Formula, Space group, System, Functional, Remark, Result
trigonal K3Ta2BiO9, "P-3m1, No. 164", -, DD-RSH-CAM, -, calculated max. energy gap near E_F 3.754 eV; calculated highest occupied to lowest unoccupied eigenvalue gap 3.754 eV
trigonal La2Pt3PdSn2, "P3m1, No. 156", -, HSE06, -, DOS within ~0.2 eV of E_F 0.443 states/eV per atom
tetragonal FeCo3Ga2, "P4/mmm, No. 123", "(101) surface, slab thickness = 10.8 Å", r2SCAN, -, ⟨d_NN⟩ 2.442 Å; film thickness measured between the outermost atomic centers 9.896 Å; shortest interatomic distance 2.415 Å
tetragonal Mg4PtCu, "I422, No. 97", "(100) surface, slab thickness = 12.8 Å", HSE06, -, vacuum work function 3.39 eV
La2CoNiO6, R-3, "(11-20) surface, 10.9 Å film", PBEsol, doubtful, surface formation energy 1.14 J/m²
triclinic SiCO4, "P1, No. 1", -, SevenNet-0 (machine-learned potential), -, bulk modulus 59 GPa
cubic ScMnFe4, "F-43m, No. 216", "neutral Sc on the Fe site, 24 atoms per supercell", HSE06, -, DOS within ~0.4 eV of E_F 0.575 states/eV per atom; electron spin polarization in an energy window around E_F -55.80 %; total spin magnetic moment of the cell 50.97 Bohr magnetons; largest atomic spin magnetic moment 4.047 Bohr magnetons
orthorhombic CsRbTlSb, "Imm2, No. 44", -, PET-OMat-S+D3(BJ) (machine-learned potential), doubtful: it relaxed to a cell whose proportions differ from the given one's by over 8%, average volume per atom 41.7 Å³ per atom